Computed values

## (101) face of alpha-cristobalite SiO2 carrying 4.9 hydroxyls per square nanometre as single silanols, O atom (in C3H10HfNO2; bonded to H and Hf; accepting an H bond from O; one of 2 alike) of the adsorbed product of the step O-Hf(NEtMe)2(OH)* + H2O → O-Hf(NEtMe)(OH)2* + HNEtMe (earlier: Hf(NEtMe)4 binds at O-H and loses NEtMe as HNEtMe, then H2O replaces the grafted group's NEtMe with OH, releasing HNEtMe), adsorbed at a surface density of 0.61 × 10¹⁴ per cm²
PBEsol ΔSCF on r2SCAN+rVV10 geometries results
remark: its lab check passed, but had no case like this; the product may have lower forms
O 1s core-level binding energy (CLBE, from the surface's pre-adsorption vacuum level, aligned to one measured peak): 537.68 eV
O 1s CLS relative to the substrate component: -0.26 eV